Computed values

When the monoclinic BaGe2F6 (11-1) surface [C2/c, no. 15] (F-terminated, with F (out of GeF), Ge (out of GeF) and F beneath) is calculated with r2SCAN meta-GGA, the outer atoms move out from slab middle (F) is -1.00 Å.
When the triclinic Cs4MnAs2S8 (010) surface [P-1, no. 2] (Cs-terminated, with S beneath) is calculated with r2SCAN+rVV10, the outer atoms move out from slab middle (Cs) is 0.44 Å.